Benchmark for SrBr2·H2O (Pnma)

### Formation energy
| source | value | notes |
|---|---|---|
| expt. | -246.2 kcal/mol for SrBr2(H2O)1, or -1.779 eV/atom | formation enthalpy, single crystal, 298 K |
| r2SCAN+rVV10 | -1.792 eV/atom | calculated |
| r2SCAN | -1.769 eV/atom | calculated |